DFT results

| crystal | case | method | remark | result |
|---|---|---|---|---|
| dried amorphous SiO2, with strained, exposed Si and 1.4 free OH per nm² | MoCl5 adsorbed, 1.45 nm² cell | r2SCAN+rVV10 | one patch of a glass that a learned potential made; the slab has a lower form | shortest chlorine–silicon distance, from the molecule to the surface 2.30 angstrom; shortest molybdenum–oxygen distance, from the molecule to the surface 2.22 angstrom; percentage elongation of the most stretched Mo-Cl bond of the adsorbate 14 %; sum of the Bader net atomic charges over the adsorbed molecule -0.01 e |
| bare (100)-oriented Si0.5Ge0.5 surface reconstructed into a p(2×2) pattern of tilted dimers | SiHCl3 adsorbed, A = 1.22 nm² per cell | r2SCAN+rVV10 | one random arrangement of the alloy | shortest chlorine–silicon distance, from the molecule to the surface 2.99 angstrom |
| pristine Si–Co–Si trilayer-terminated CoSi2(111) | HfCl4 adsorbed, A = 1.10 nm² per cell | r2SCAN+rVV10 | - | shortest chlorine–silicon distance, from the molecule to the surface 2.32 angstrom; shortest hafnium–silicon distance, from the molecule to the surface 3.31 angstrom; percentage elongation of the most stretched Hf-Cl bond of the adsorbate 10 %; sum of the Bader net atomic charges over the adsorbed molecule -0.36 e |